Calculated properties

Within r2SCAN+rVV10, Si-Al-Ca-B-O-N glass (cation ratio Si:Al:Ca:B = 38:27:19:16, N/(N+O) = 0.38) (remark: a learned potential made the glass) is found to have a high-frequency dielectric constant ε∞ of 3.06 and an ε_static of 8.11. Within r2SCAN+rVV10, SiBC glass (atomic ratio Si:B:C = 5:10:85, mass density 3.046 g cm⁻³) (remark: a learned potential made the glass) is found to have a calculated pressure of 5.9 GPa.